Computed values

- monoclinic Ca2Zn3In in #8: r2SCAN states at the Fermi level 0.42 per eV per atom
- Y2Ir4CuGe3 in P-4m2: r2SCAN states at the Fermi level per eV per atom of its element (Y 4d) 0.60, states at the Fermi level per eV per atom of its element (Ir 5d) 0.46, states at the Fermi level per eV per atom of its element (Cu 3d) 0.19, states at the Fermi level per eV per atom of its element (Ge 4s) 0.066, states at the Fermi level per eV per atom of its element (Ge 4p) 0.38